At the r2SCAN+rVV10 level, P-4m2 AlGaAs2(100) [zincblende (110)] on R-3m NaInS2(10-14) shows a work of separation of 0.712 J/m², a closest atomic contact across the interface of 2.34 angstrom and an interface dipole of 1.67 eV.

According to r2SCAN+rVV10, Pm-3m NiAl(110) on Pm-3n V3Ge(110), fit 3 has a work of separation of 3.98 J/m², a closest atomic contact across the interface of 2.27 angstrom and a contact potential difference of 1.08 eV.

According to r2SCAN+rVV10 with HSE06 band edges, the F-43m ZnSe(110)/I4/mcm BaTe2(112) interface has a valence-band offset (film minus the substrate) of -1.28 eV and a conduction-band offset (film minus the substrate) of -0.0200 eV.

According to r2SCAN+rVV10, I4/mmm La2BiO2(101) on P4_2/mbc SeO2(100) has a closest atomic contact across the interface of 2.37 angstrom and an interface dipole of -4.48 eV.

According to r2SCAN+rVV10, Au(001) on SnO2(101) (rutile structure) has a metal–substrate distance of 1.94 angstrom.

At the r2SCAN+rVV10 with HSE06 band edges level, the Fm-3m CaS(100)/F-43m AlAs(100) interface shows a valence-band offset (film minus the substrate) of -1.68 eV and a conduction-band offset (film minus the substrate) of -0.262 eV.

According to r2SCAN+rVV10, P63/mmc Zr(0001) on Ia-3 Lu2O3(110) has a closest atomic contact across the interface of 2.08 angstrom and an interface dipole of 2.90 eV.

At the r2SCAN level, Ru3Ag on amorphous SiO2 (remark: a learned potential made the glass) shows an effective work function of 3.98 eV, a workfunction of the detached gate metal of 4.14 eV and an unrelaxed work of separation of 0.391 J/m².